GGA-PBEsol predicts that ZnFr4As2 (#166) (remark: doubtful: the gap is so narrow that the bands may be inverted) has a mean electron effective mass of 0.19 m_e.